[DFT (PBEsol)] rhombohedral NaIrF6 (R-3, No. 148), +3% [1-100] uniaxial strain: density of states within about 0.2 eV of the Fermi level = 0.962 states/eV per atom, spin polarisation near the Fermi level = -100 %, largest spin moment on one atom = 0.994 μB, energy relative to the unstrained cell = 0.360 meV/atom, uniaxial stress, positive in tension = 0.187 GPa
[optPBE-vdW] V2AlC MAX phase, under biaxial strain of -0.5% in the (10-10) plane: density of states within about 0.2 eV of the Fermi level = 0.588 states/eV per atom, energy relative to the unstrained cell = 0.734 meV/atom, mean in-plane stress, positive in tension = -1.872 GPa
[AM05] hexagonal PdGaO2 (P63/mmc, No. 194): density of states within about 0.2 eV of the Fermi level = 0.124 states/eV per atom
[HSE06 hybrid DFT] orthorhombic Y2RuNiZn (Imm2, No. 44), under biaxial strain of +1% in the (001) plane: density of states within about 0.2 eV of the Fermi level = 0.469 states/eV per atom, energy relative to the unstrained cell = 2.079 meV/atom, mean in-plane stress, positive in tension = 1.575 GPa
[r2SCAN+SOC] BaMg2AgAl (I4mm): density of states within about 0.2 eV of the Fermi level = 0.633 states/eV per atom
[r2SCAN meta-GGA] orthorhombic Nb2Ag (Fmmm, No. 69): density of states within about 0.2 eV of the Fermi level = 0.652 states/eV per atom, mean Fermi velocity = 4.654 10⁵ m/s
[HSE06 hybrid DFT] CuTl3Sb2Te2 (P-4m2): density of states within about 0.2 eV of the Fermi level = 0.041 states/eV per atom
[optB88-vdW] cubic Rh3Ir (Pm-3m, No. 221): density of states within about 0.2 eV of the Fermi level = 1.345 states/eV per atom, mean Fermi velocity = 4.882 10⁵ m/s
[DFT-LDA] Co2HfSi2 (I4/mmm), at 2 GPa: density of states within about 0.2 eV of the Fermi level = 0.473 states/eV per atom
[HISS] tetragonal RuSn2 (I4/mcm, No. 140): density of states within about 0.2 eV of the Fermi level = 0.422 states/eV per atom
[HSE06 hybrid DFT] cubic HfZrMoIr (F-43m, No. 216): density of states within about 0.2 eV of the Fermi level = 0.625 states/eV per atom, mean Fermi velocity = 5.023 10⁵ m/s, shear modulus (Hill average) = 94.06 GPa, Young's modulus (Hill average) = 243.8 GPa, elastic constant C11 = 375.2 GPa, elastic constant C12 = 110.8 GPa
[r2SCAN+SOC] WTaCu2 (P-6m2), on the lattice of TiTaCu2: density of states within about 0.2 eV of the Fermi level = 0.678 states/eV per atom, mean Fermi velocity = 4.249 10⁵ m/s
[HSE06 hybrid DFT] orthorhombic CoNiAgCu (Pmm2, No. 25): density of states within about 0.2 eV of the Fermi level = 0.279 states/eV per atom, spin polarisation near the Fermi level = -24.72 %, largest spin moment on one atom = 2.279 μB
[v2-sregTM] monoclinic HfNbTa2C4 (P2/m, No. 10): density of states within about 0.2 eV of the Fermi level = 0.324 states/eV per atom
[r2SCAN meta-GGA] Ti2CuPd5 (I4/mmm), -3.6% biaxial strain in the (001) plane (remark: doubtful: two programs disagree under PBEsol): density of states within about 0.2 eV of the Fermi level = 0.664 states/eV per atom
[DFT-LDA] monoclinic Cu2MnSnTeSe3 (Cm, No. 8): density of states within about 0.2 eV of the Fermi level = 0.192 states/eV per atom, spin polarisation near the Fermi level = 12.32 %, largest spin moment on one atom = 4.022 μB